r²SCAN predicts that NSc<sub>2</sub> (space group I4<sub>1</sub>/amd) has a D<sub>calc</sub> of 3.60 g/cm³, an energy above the lowest-energy combination of other phases of 68 meV/atom, an atomisation energy per atom of 5.68 eV per atom and a D(E<sub>F</sub>) of 0.48 per eV per atom. HSE06 predicts that Cu3TaTe4 (space group P-43m) has a calculated direct gap E<sub>g</sub>^dir of 2.25 eV.